Relaxed structures from a DFT study of interstitial Si near the interface of SiO2 on Si(001) (model 3)

They can include metastable forms and reference structures, such as a clean host or a free molecule. Learned potentials proposed many of the starting structures, and made any amorphous part.

A periodic cell (H6O69Si134, charge +2), relaxed in r2SCAN:
209
Lattice="10.8886 0 0 0 10.8886 0 0.5359 0.1607 30.0152" pbc="T T T"
O 2.837 8.202 0.159
O 8.336 2.719 0.251
Si 4.382 4.081 0.625
Si 1.69 7.111 0.623
Si 3.956 9.321 0.635
Si 1.293 1.264 0.687
Si 9.155 9.074 0.745
Si 7.268 1.572 0.771
Si 7.455 7.376 0.771
Si 9.448 3.774 0.868
Si 2.828 5.407 1.848
Si 5.59 8.213 1.949
Si 2.845 0.045 1.961
Si 5.671 2.76 2.044
Si 8.324 5.523 1.972
Si 0.104 8.206 1.974
Si 8.317 10.842 2.077
Si 0.064 2.598 2.173
Si 4.23 1.392 3.327
Si 1.492 4.09 3.313
Si 4.223 6.769 3.253
Si 1.46 9.584 3.335
Si 6.97 4.172 3.382
Si 9.717 6.798 3.375
Si 6.852 9.581 3.398
Si 9.634 1.264 3.509
Si 2.853 8.166 4.617
Si 8.29 2.749 4.732
Si 2.863 2.755 4.683
Si 0.166 5.441 4.725
Si 5.556 5.483 4.708
Si 8.286 8.186 4.678
Si 5.539 0.053 4.754
Si 0.148 10.857 4.808
Si 1.518 6.835 6.048
Si 4.171 9.534 6.039
Si 1.499 1.398 6.071
Si 6.916 1.415 6.093
Si 4.21 4.119 6.065
Si 9.673 4.092 6.073
Si 6.923 6.847 6.053
Si 9.629 9.514 6.101
Si 0.133 2.74 7.439
Si 5.566 2.775 7.437
Si 2.861 5.485 7.429
Si 8.287 5.469 7.388
Si 5.556 8.209 7.408
Si 11.018 8.167 7.419
Si 2.835 10.908 7.409
Si 8.286 10.926 7.433
Si 4.185 1.406 8.747
Si 9.649 1.393 8.808
Si 1.493 4.112 8.775
Si 6.949 4.131 8.785
Si 9.64 6.813 8.753
Si 4.218 6.855 8.797
Si 1.467 9.56 8.773
Si 6.895 9.583 8.776
Si 5.529 0.084 10.114
Si 2.854 2.754 10.133
Si 5.594 5.488 10.141
Si 10.993 5.454 10.102
Si 2.84 8.23 10.14
Si 8.272 8.192 10.079
Si 8.296 2.778 10.168
Si 11.016 10.916 10.153
Si 1.452 6.822 11.43
Si 9.6 9.545 11.445
Si 1.508 1.396 11.507
Si 6.854 1.454 11.486
Si 4.224 4.125 11.483
Si 9.697 4.119 11.537
Si 6.952 6.857 11.496
Si 4.171 9.652 11.496
Si 8.203 10.924 12.741
Si 2.828 5.48 12.777
Si 10.954 8.15 12.766
Si 5.564 8.279 12.763
Si 11.081 2.745 12.886
Si 5.533 2.81 12.937
Si 8.334 5.504 12.872
Si 2.832 0.09 12.953
Si 4.118 6.968 14.033
Si 9.572 1.358 14.057
Si 1.369 9.503 14.115
Si 6.967 4.184 14.246
Si 6.888 9.603 14.172
Si 1.629 4.102 14.25
Si 9.719 6.821 14.263
Si 4.201 1.469 14.396
Si 5.628 5.816 15.341
Si 10.856 10.828 15.414
Si 8.356 2.737 15.51
Si 2.733 8.208 15.487
Si 8.384 8.336 15.484
Si 11.141 5.433 15.575
Si 5.586 10.937 15.655
Si 3.095 3.001 15.886
O 1.033 1.007 16.078
Si 6.676 7.4 16.689
Si 10.088 3.725 16.754
Si 4.281 4.794 16.842
Si 3.812 9.793 16.8
Si 7.246 1.216 16.906
Si 1.78 6.607 16.933
Si 9.391 9.828 16.962
Si 0.778 2.079 17.27
O 2.305 2.67 17.333
O 3.103 5.738 17.496
H 2.923 10.742 17.514
O 8.31 10.976 17.48
H 9.643 4.196 18.071
Si 5.36 8.786 18.086
O 6.63 2.137 18.151
O 1.011 7.199 18.243
O 5.617 4.723 18.326
O 9.885 8.952 18.269
O 11.148 1.227 18.547
Si 6.398 6.273 18.635
Si 10.582 7.694 19.036
Si 6.496 3.414 19.099
O 6.02 9.868 19.113
O 9.534 6.432 19.173
O 5.202 7.347 19.328
O 7.922 4.099 19.496
Si 8.26 5.69 19.852
Si 10.859 1.271 20.14
O 5.592 3.101 20.357
O 9.269 1.196 20.485
O 11.068 8.197 20.489
Si 5.677 10.367 20.631
O 4.605 0.675 20.711
O 0.577 2.664 20.651
O 0.657 10.837 20.794
Si 4.815 7.494 21.025
O 3.132 2.767 21.188
O 3.292 7.062 21.23
Si 4.613 2.196 21.291
O 1.67 4.948 21.348
O 5.058 9.042 21.348
O 7.017 10.903 21.296
O 8.352 5.907 21.438
Si 10.906 9.495 21.452
Si 8.562 0.282 21.635
Si 1.675 3.334 21.62
O 5.847 6.514 21.739
O 9.312 9.737 21.655
Si 2.463 6.049 22.222
Si 7.146 5.91 22.532
O 5.238 2.283 22.771
O 6.87 4.384 22.936
O 0.715 9.234 22.871
O 8.667 1.021 23.05
O 1.258 2.931 23.115
O 3.581 5.258 23.084
O 1.504 6.813 23.245
O 7.514 6.891 23.738
Si 6.072 3.247 23.781
H 1.64 3.359 23.891
Si 0.665 8.014 23.938
O 10.033 7.534 24.154
Si 8.113 1.108 24.569
O 7.075 2.348 24.649
Si 3.85 5.052 24.669
O 5.071 4.013 24.775
Si 8.658 7.123 24.882
O 7.353 10.605 24.919
O 2.52 4.341 25.264
O 4.183 6.481 25.318
O 1.303 8.464 25.331
O 9.371 1.408 25.526
O 8.828 5.688 25.606
O 5.599 8.702 25.734
H 2.784 10.476 25.74
O 8.167 8.293 25.888
Si 7.02 9.447 26.011
O 0.769 2.663 26.205
Si 4.638 7.583 26.426
Si 2.157 9.333 26.413
Si 2.033 3.575 26.619
Si 10.185 2.169 26.696
O 3.319 8.335 26.987
O 9.373 3.515 27.107
Si 9.04 5.103 27.104
O 3.23 2.656 27.173
O 5.433 4.116 27.438
O 6.98 10.164 27.458
O 5.458 6.784 27.573
O 1.167 9.88 27.57
O 5.394 1.413 27.732
O 1.708 4.721 27.693
O 10.263 5.971 27.734
O 10.393 1.088 27.88
O 7.688 5.356 27.934
Si 4.625 2.812 27.975
Si 6.097 5.413 28.161
Si 6.178 0.219 28.505
Si 0.647 5.504 28.622
Si 11.073 10.676 28.584
O 9.954 9.658 29.172
O 1.427 6.739 29.3
O 5.123 10.177 29.306
H 7.693 7.324 29.352
O 7.235 0.936 29.482
O 4.38 3.12 29.552
H 2.314 2.341 29.662
O 10.965 4.452 29.691
O 5.789 5.33 29.752
O 0.982 0.263 29.904

A periodic cell (H6O69Si134, charge +2), relaxed in r2SCAN:
209
Lattice="10.8886 0 0 0 10.8886 0 0.5359 0.1607 30.0152" pbc="T T T"
O 2.803 8.208 0.142
O 8.315 2.718 0.243
Si 4.397 4.116 0.639
Si 1.648 7.118 0.596
Si 3.923 9.33 0.614
Si 1.28 1.309 0.719
Si 9.134 9.108 0.745
Si 7.247 1.575 0.771
Si 9.427 3.791 0.825
Si 7.445 7.391 0.762
Si 2.812 5.427 1.839
Si 5.571 8.227 1.932
Si 2.828 0.052 1.961
Si 8.319 5.535 1.962
Si 0.087 8.223 1.966
Si 5.676 2.784 2.059
Si 8.3 10.859 2.093
Si 0.042 2.645 2.174
Si 4.224 1.401 3.323
Si 1.486 4.11 3.318
Si 4.217 6.78 3.251
Si 1.454 9.586 3.339
Si 6.983 4.182 3.395
Si 9.711 6.806 3.372
Si 6.836 9.582 3.4
Si 9.63 1.285 3.511
Si 2.851 8.171 4.625
Si 2.854 2.757 4.684
Si 0.161 5.453 4.732
Si 5.555 5.489 4.712
Si 8.275 8.185 4.681
Si 5.529 0.058 4.758
Si 8.292 2.756 4.752
Si 0.145 10.867 4.809
Si 1.502 1.396 6.084
Si 6.913 1.411 6.099
Si 4.209 4.114 6.064
Si 9.68 4.094 6.091
Si 1.519 6.836 6.056
Si 6.927 6.842 6.072
Si 4.172 9.535 6.053
Si 9.627 9.515 6.099
Si 5.561 2.767 7.442
Si 2.863 5.478 7.434
Si 8.296 5.462 7.417
Si 5.557 8.205 7.426
Si 11.017 8.166 7.423
Si 2.837 10.903 7.429
Si 8.284 10.919 7.44
Si 0.138 2.736 7.457
Si 4.2 1.39 8.771
Si 9.649 1.38 8.818
Si 1.508 4.103 8.792
Si 6.942 4.113 8.797
Si 4.218 6.84 8.811
Si 9.666 6.806 8.78
Si 1.467 9.545 8.787
Si 6.909 9.57 8.795
Si 5.545 0.062 10.144
Si 11.03 5.449 10.139
Si 8.288 8.176 10.104
Si 2.867 2.742 10.152
Si 8.286 2.754 10.178
Si 5.595 5.474 10.158
Si 2.836 8.207 10.158
Si 11.01 10.894 10.165
Si 1.511 1.37 11.501
Si 6.88 1.414 11.534
Si 4.242 4.103 11.513
Si 9.684 4.111 11.522
Si 1.491 6.806 11.506
Si 6.964 6.833 11.511
Si 9.617 9.518 11.485
Si 4.182 9.607 11.508
Si 11.045 2.716 12.841
Si 10.954 8.12 12.831
Si 5.586 8.246 12.791
Si 8.217 10.867 12.808
Si 2.899 5.465 12.861
Si 8.344 5.487 12.893
Si 2.835 10.937 12.935
Si 5.555 2.791 12.965
Si 9.606 1.328 14.077
Si 1.408 9.473 14.143
Si 1.543 4.081 14.195
Si 4.271 6.905 14.166
Si 6.882 9.543 14.241
Si 7.008 4.155 14.286
Si 9.655 6.832 14.336
Si 4.205 1.408 14.357
Si 10.894 10.809 15.432
Si 8.385 2.696 15.532
Si 2.833 8.208 15.499
Si 11.072 5.382 15.583
Si 5.879 5.831 15.562
Si 2.983 2.935 15.715
Si 8.267 8.257 15.657
Si 5.571 10.905 15.664
O 1.081 0.953 16.145
Si 4.29 4.629 16.553
Si 10.086 3.669 16.829
Si 1.715 6.641 16.824
Si 7.224 1.188 16.898
Si 3.986 9.659 16.899
Si 9.386 9.831 16.951
Si 0.82 2.059 17.303
O 2.334 2.715 17.274
Si 6.916 7.17 17.266
O 3.082 5.629 17.455
O 8.308 10.977 17.493
H 3.065 10.571 17.633
O 6.532 2.116 18.098
H 9.663 4.073 18.182
O 4.848 4.275 18.199
O 1.084 7.184 18.222
O 10.004 9.018 18.246
Si 5.329 8.516 18.375
O 0.347 1.258 18.62
Si 6.234 3.467 18.895
O 7.458 4.505 18.899
O 9.548 6.455 18.941
Si 10.611 7.693 18.97
Si 3.551 5.193 19.104
Si 7.969 6.067 19.148
O 5.969 9.733 19.278
O 4.642 7.438 19.494
Si 10.876 1.198 20.198
O 5.635 3.201 20.335
O 9.273 1.083 20.483
O 11.062 8.099 20.458
O 4.68 0.771 20.727
O 7.711 6.33 20.732
Si 5.625 10.35 20.747
O 0.558 2.562 20.821
O 0.677 10.737 20.78
O 3.149 2.858 21.077
Si 4.481 7.625 21.152
Si 4.643 2.296 21.268
Si 10.932 9.391 21.437
O 7.01 10.794 21.409
O 1.518 4.892 21.532
O 2.967 7.182 21.487
O 4.817 9.163 21.512
Si 8.575 0.17 21.651
Si 1.696 3.27 21.713
O 9.342 9.633 21.659
O 5.482 6.638 21.914
Si 6.984 6.092 22.182
Si 2.293 6.018 22.413
O 6.952 4.521 22.587
O 5.224 2.481 22.752
O 0.8 9.114 22.819
O 8.758 0.911 23.057
O 3.487 5.211 23.137
O 1.511 2.738 23.209
O 7.635 6.945 23.38
O 1.354 6.669 23.53
Si 6.214 3.468 23.598
H 1.944 3.172 23.956
Si 0.627 8.033 24.015
O 9.969 7.696 24.194
O 7.238 2.54 24.413
Si 8.109 1.177 24.515
O 5.35 4.319 24.661
Si 3.934 5.088 24.689
Si 8.543 7.192 24.713
O 7.185 10.786 24.919
O 2.751 4.182 25.331
O 4.072 6.552 25.331
O 1.251 8.598 25.366
O 9.338 1.417 25.526
O 8.689 5.787 25.51
O 7.947 8.353 25.672
O 5.43 8.824 25.726
H 2.796 10.553 25.811
Si 6.876 9.546 25.936
O 0.753 2.697 26.183
Si 4.54 7.654 26.435
Si 2.119 9.426 26.46
Si 10.152 2.229 26.662
Si 2.034 3.56 26.651
O 9.331 3.594 26.982
Si 8.956 5.175 26.994
O 3.228 8.377 27.047
O 3.119 2.603 27.358
O 5.273 4.163 27.422
O 6.932 10.179 27.427
O 5.399 6.839 27.547
O 1.647 4.794 27.604
O 1.126 9.991 27.602
O 5.393 1.455 27.729
O 10.185 6.02 27.66
O 7.597 5.36 27.839
O 10.342 1.192 27.893
Si 4.575 2.816 28.024
Si 6.015 5.447 28.113
Si 6.152 0.233 28.492
Si 0.571 5.54 28.552
Si 11.017 10.778 28.602
O 9.91 9.739 29.182
O 1.353 6.748 29.286
H 7.698 7.312 29.344
O 5.083 10.198 29.286
O 7.21 0.922 29.493
O 4.426 3.102 29.612
O 10.894 4.46 29.602
H 2.334 2.394 29.723
O 5.76 5.359 29.717
O 0.917 0.357 29.929

A periodic cell (H6O69Si134, charge +1, net moment 1 μB), relaxed in r2SCAN:
209
Lattice="10.8886 0 0 0 10.8886 0 0.5359 0.1607 30.0152" pbc="T T T"
O 2.824 8.168 0.149
O 8.327 2.686 0.25
Si 4.404 4.041 0.649
Si 1.687 7.071 0.621
Si 3.94 9.291 0.623
Si 1.276 1.234 0.703
Si 9.143 9.04 0.733
Si 7.26 1.542 0.78
Si 7.448 7.332 0.751
Si 9.45 3.726 0.875
Si 2.832 5.372 1.845
Si 5.579 8.174 1.925
Si 8.319 5.484 1.959
Si 0.093 8.167 1.962
Si 2.83 10.894 1.959
Si 5.672 2.717 2.069
Si 8.307 10.802 2.073
Si 0.048 2.555 2.194
Si 4.218 6.736 3.247
Si 4.214 1.348 3.326
Si 1.482 4.055 3.306
Si 1.445 9.543 3.329
Si 6.97 4.138 3.385
Si 9.705 6.76 3.363
Si 6.835 9.538 3.384
Si 9.616 1.218 3.518
Si 2.839 8.125 4.608
Si 2.843 2.712 4.674
Si 8.275 2.707 4.736
Si 0.149 5.402 4.713
Si 5.546 5.444 4.703
Si 8.268 8.142 4.663
Si 5.521 10.892 4.744
Si 0.133 10.81 4.806
Si 4.187 4.074 6.048
Si 1.499 6.794 6.033
Si 6.911 6.805 6.048
Si 4.154 9.49 6.033
Si 1.48 1.358 6.064
Si 6.89 1.368 6.081
Si 9.658 4.054 6.067
Si 9.607 9.468 6.087
Si 5.531 2.723 7.418
Si 10.999 2.7 7.43
Si 2.836 5.439 7.41
Si 8.27 5.425 7.387
Si 10.995 8.121 7.402
Si 5.537 8.162 7.399
Si 2.814 10.863 7.399
Si 8.26 10.877 7.416
Si 4.16 1.354 8.743
Si 9.63 6.772 8.749
Si 9.615 1.35 8.784
Si 1.467 4.075 8.763
Si 6.905 4.081 8.757
Si 4.191 6.804 8.776
Si 1.44 9.515 8.753
Si 6.878 9.532 8.764
Si 2.821 2.712 10.115
Si 8.241 2.722 10.131
Si 5.556 5.434 10.12
Si 10.979 5.419 10.107
Si 8.255 8.144 10.073
Si 2.81 8.176 10.112
Si 5.505 10.909 10.102
Si 10.981 10.873 10.123
Si 1.452 6.785 11.442
Si 9.586 9.507 11.435
Si 1.458 1.358 11.473
Si 6.822 1.391 11.474
Si 4.189 4.071 11.471
Si 9.617 4.082 11.478
Si 6.921 6.797 11.465
Si 4.144 9.575 11.469
Si 5.536 8.195 12.74
Si 8.169 10.861 12.738
Si 10.975 2.711 12.808
Si 2.831 5.439 12.795
Si 10.944 8.125 12.763
Si 5.489 2.74 12.912
Si 8.273 5.442 12.856
Si 2.802 10.927 12.883
Si 9.524 1.329 14.043
Si 1.475 4.07 14.149
Si 4.196 6.863 14.091
Si 1.383 9.487 14.099
Si 6.843 9.528 14.146
Si 6.893 4.123 14.239
Si 9.641 6.81 14.213
Si 4.125 1.397 14.335
Si 2.791 8.184 15.42
Si 10.812 10.79 15.366
Si 8.243 2.668 15.518
Si 11.07 5.464 15.525
Si 5.633 5.67 15.508
Si 8.271 8.23 15.492
Si 5.525 10.858 15.581
Si 2.914 2.974 15.666
O 0.875 0.951 16.192
Si 10 3.729 16.643
Si 4.085 4.59 16.791
Si 1.777 6.641 16.838
Si 4.043 9.528 16.837
Si 7.144 1.078 16.894
Si 6.9 7.041 16.92
Si 9.357 9.761 16.858
O 2.204 2.709 17.189
Si 0.714 2.088 17.326
O 2.958 5.641 17.366
O 8.284 10.892 17.403
H 3.163 10.428 17.641
H 9.406 4.619 17.877
O 4.706 3.812 18.078
O 6.471 1.794 18.201
O 1.191 7.39 18.163
O 10.015 9.051 18.185
Si 8.022 5.53 18.323
Si 5.477 8.43 18.31
O 11.214 1.344 18.703
Si 5.964 3.189 18.843
O 7.174 4.256 18.796
Si 11.065 8.211 19.086
O 6.028 9.769 19.112
O 4.94 7.422 19.487
O 10.25 7.158 20.028
Si 8.743 6.65 20.198
O 0.951 9.134 20.152
Si 10.927 1.663 20.269
O 5.595 2.989 20.379
O 0.592 3.142 20.526
O 9.34 1.53 20.581
Si 5.808 10.344 20.627
O 4.653 0.584 20.798
Si 4.927 7.568 21.11
O 7.183 10.997 21.116
O 0.811 0.593 21.224
O 3.107 2.721 21.21
O 1.972 5.173 21.239
Si 4.597 2.132 21.314
O 9.601 9.931 21.373
Si 11.239 9.94 21.431
Si 8.69 0.389 21.547
Si 1.772 3.586 21.544
O 5.421 9.052 21.527
O 8.511 5.931 21.612
O 3.414 7.375 21.62
O 5.916 6.456 21.735
Si 2.564 6.206 22.328
Si 7.175 5.872 22.559
O 5.188 2.284 22.811
O 0.815 9.329 22.837
O 6.945 4.325 22.914
O 1.199 3.289 23.017
O 8.733 0.88 23.074
O 3.59 5.301 23.191
O 1.421 6.829 23.273
Si 6.103 3.226 23.759
H 1.688 3.51 23.818
O 7.471 6.828 23.823
Si 0.634 8.103 23.889
O 9.964 7.715 24.072
Si 8.115 1.036 24.555
O 7.098 2.29 24.602
Si 3.901 5.019 24.742
O 5.175 4.042 24.792
Si 8.674 7.156 24.871
O 7.322 10.559 24.929
O 2.6 4.223 25.295
O 1.246 8.524 25.311
O 4.153 6.433 25.45
O 9.342 1.349 25.554
O 9.014 5.745 25.592
H 2.768 10.502 25.741
O 5.571 8.674 25.801
O 8.149 8.269 25.93
Si 6.998 9.418 26.036
O 0.745 2.607 26.181
Si 2.117 9.364 26.398
Si 4.589 7.583 26.503
Si 2 3.515 26.624
Si 10.155 2.152 26.691
O 3.258 8.359 26.999
O 9.367 3.522 27.075
Si 9.03 5.112 27.081
O 3.144 2.59 27.281
O 5.29 4.135 27.458
O 6.97 10.161 27.473
O 1.613 4.709 27.624
O 1.129 9.916 27.555
O 5.38 1.417 27.734
O 5.372 6.809 27.698
O 7.595 5.342 27.769
O 10.355 1.112 27.918
O 10.169 5.954 27.879
Si 4.569 2.787 28.013
Si 6.038 5.401 28.159
Si 6.154 0.212 28.506
Si 0.616 5.458 28.644
Si 11.039 10.685 28.589
O 9.93 9.648 29.165
O 1.432 6.68 29.303
H 7.697 7.262 29.332
O 5.09 10.169 29.296
O 7.204 0.92 29.495
O 4.383 3.068 29.6
H 2.298 2.321 29.692
O 11.015 4.371 29.721
O 5.849 5.251 29.765
O 0.954 0.246 29.915

A periodic cell (H6O69Si134, charge +2), relaxed in HSE06:
209
Lattice="10.8886 0 0 0 10.8886 0 0.5359 0.1607 30.0152" pbc="T T T"
O 2.843 8.192 0.192
O 8.334 2.718 0.286
Si 4.394 4.087 0.641
Si 1.698 7.1 0.649
Si 1.298 1.257 0.713
Si 3.958 9.313 0.664
Si 7.268 1.568 0.794
Si 7.467 7.373 0.805
Si 9.166 9.077 0.768
Si 9.45 3.767 0.896
Si 2.842 5.407 1.874
Si 2.839 0.03 1.989
Si 8.33 5.518 2.001
Si 0.109 8.198 1.994
Si 5.596 8.208 1.972
Si 5.671 2.756 2.062
Si 8.319 10.839 2.097
Si 0.067 2.59 2.195
Si 4.228 1.388 3.341
Si 1.497 4.086 3.327
Si 4.229 6.767 3.276
Si 6.97 4.167 3.4
Si 9.722 6.795 3.394
Si 1.459 9.573 3.359
Si 6.855 9.578 3.415
Si 9.634 1.259 3.529
Si 2.855 8.16 4.634
Si 8.29 2.745 4.745
Si 2.864 2.751 4.696
Si 0.172 5.437 4.737
Si 5.558 5.479 4.724
Si 8.288 8.183 4.689
Si 5.54 0.051 4.765
Si 0.147 10.851 4.823
Si 4.172 9.533 6.048
Si 1.499 1.395 6.079
Si 6.915 1.412 6.102
Si 4.21 4.115 6.074
Si 9.675 4.089 6.079
Si 1.52 6.83 6.059
Si 6.925 6.845 6.062
Si 9.628 9.511 6.111
Si 0.132 2.738 7.442
Si 5.566 2.773 7.441
Si 2.862 5.481 7.436
Si 8.289 5.465 7.389
Si 5.556 8.207 7.411
Si 11.018 8.163 7.423
Si 2.835 10.905 7.413
Si 8.284 10.924 7.438
Si 4.185 1.404 8.746
Si 9.647 1.392 8.808
Si 1.492 4.109 8.775
Si 6.949 4.129 8.783
Si 9.639 6.81 8.752
Si 4.218 6.854 8.797
Si 1.466 9.557 8.771
Si 6.893 9.582 8.776
Si 5.527 0.083 10.11
Si 2.853 2.751 10.127
Si 5.594 5.487 10.134
Si 10.991 5.454 10.097
Si 2.837 8.228 10.136
Si 8.27 8.189 10.073
Si 11.015 10.914 10.147
Si 8.294 2.776 10.163
Si 1.448 6.822 11.422
Si 9.598 9.544 11.434
Si 1.507 1.393 11.496
Si 6.851 1.453 11.479
Si 4.222 4.124 11.47
Si 9.694 4.118 11.526
Si 6.949 6.856 11.485
Si 4.167 9.652 11.487
Si 5.558 8.276 12.746
Si 8.199 10.92 12.726
Si 2.825 5.477 12.759
Si 10.951 8.153 12.754
Si 2.829 0.089 12.941
Si 11.079 2.744 12.867
Si 5.529 2.81 12.924
Si 8.329 5.504 12.855
Si 9.573 1.356 14.033
Si 4.112 6.966 14.013
Si 1.366 9.506 14.102
Si 1.624 4.098 14.226
Si 6.961 4.186 14.226
Si 9.711 6.822 14.242
Si 6.881 9.599 14.153
Si 4.197 1.468 14.378
Si 5.623 5.82 15.321
Si 10.849 10.831 15.397
Si 8.354 2.736 15.474
Si 11.137 5.434 15.538
Si 2.733 8.206 15.465
Si 8.369 8.33 15.462
Si 5.582 10.933 15.631
Si 3.082 3 15.859
O 1.018 0.998 16.082
Si 10.081 3.732 16.712
Si 6.656 7.406 16.673
Si 4.269 4.797 16.817
Si 3.811 9.792 16.776
Si 7.242 1.218 16.87
Si 1.77 6.606 16.901
Si 9.375 9.825 16.928
Si 0.769 2.091 17.253
O 2.296 2.675 17.304
O 8.3 10.976 17.442
O 3.09 5.737 17.463
H 2.92 10.743 17.482
H 9.621 4.218 18.018
O 6.626 2.153 18.102
Si 5.345 8.786 18.081
O 0.99 7.192 18.204
O 9.875 8.945 18.225
O 5.605 4.725 18.299
O 11.133 1.276 18.547
Si 6.387 6.269 18.617
Si 10.57 7.696 19.001
Si 6.49 3.416 19.063
O 5.998 9.87 19.103
O 9.518 6.441 19.151
O 5.204 7.351 19.319
O 7.914 4.102 19.456
Si 8.254 5.686 19.828
Si 10.864 1.29 20.14
O 5.595 3.09 20.321
O 11.066 8.211 20.444
O 9.279 1.216 20.504
Si 5.68 10.367 20.625
O 4.613 0.675 20.721
O 0.591 2.669 20.669
O 0.662 10.843 20.759
Si 4.828 7.495 21.022
O 3.146 2.777 21.177
O 3.312 7.052 21.235
Si 4.624 2.202 21.277
O 5.062 9.044 21.342
O 7.03 10.894 21.27
O 1.682 4.948 21.374
O 8.356 5.888 21.413
Si 10.913 9.502 21.414
Si 8.568 0.279 21.63
Si 1.694 3.335 21.631
O 9.324 9.741 21.628
O 5.874 6.534 21.734
Si 2.475 6.056 22.236
Si 7.169 5.92 22.524
O 5.253 2.308 22.751
O 0.727 9.241 22.828
O 6.877 4.405 22.943
O 8.657 0.989 23.057
O 1.296 2.917 23.124
O 3.584 5.274 23.109
O 1.513 6.836 23.242
O 7.565 6.897 23.721
Si 6.079 3.262 23.773
H 1.668 3.349 23.899
Si 0.686 8.049 23.923
O 10.06 7.577 24.173
Si 8.107 1.109 24.573
O 7.079 2.355 24.63
Si 3.855 5.051 24.688
O 5.078 4.014 24.773
Si 8.684 7.148 24.884
O 7.334 10.624 24.95
O 2.532 4.33 25.283
O 4.185 6.473 25.345
O 1.341 8.531 25.294
O 9.366 1.421 25.52
O 8.868 5.722 25.618
O 5.6 8.693 25.756
H 2.816 10.521 25.796
O 8.166 8.313 25.879
Si 7.012 9.454 26.029
O 0.773 2.654 26.213
Si 4.632 7.581 26.446
Si 2.169 9.362 26.421
Si 2.03 3.569 26.634
Si 10.183 2.172 26.693
O 3.313 8.341 26.988
O 9.383 3.527 27.095
Si 9.046 5.114 27.109
O 3.222 2.659 27.206
O 5.427 4.111 27.455
O 6.963 10.163 27.479
O 5.439 6.779 27.598
O 1.154 9.88 27.567
O 1.683 4.715 27.697
O 5.383 1.413 27.77
O 10.253 5.969 27.78
O 10.381 1.083 27.87
O 7.677 5.36 27.91
Si 4.619 2.814 28.002
Si 6.093 5.409 28.169
Si 6.173 0.218 28.534
Si 0.644 5.493 28.649
Si 11.071 10.683 28.586
O 9.965 9.668 29.199
O 1.439 6.712 29.332
O 5.128 10.179 29.345
H 7.71 7.304 29.389
O 7.232 0.936 29.505
O 4.376 3.136 29.573
H 2.357 2.348 29.725
O 10.968 4.443 29.72
O 5.807 5.321 29.762
O 0.992 0.288 29.888
